Simulation summary

Formula	Theory	Remark	dTS(C-F), breaking bond [Å]	Absolute value of the transition-state imaginary frequency, frozen slab [cm⁻¹]	net Bader charge on the adsorbate in the activated complex [e]	E_ZPE(TS) − E_ZPE(IS) [eV]
CH3F* → CH3* + F* on the Si/Ti-terminated C54-TiSi2(131) surface (lattice parameters a < b < c)	rev-vdW-DF2	a structure isn't fully relaxed	2.01	270	-0.42	-0.14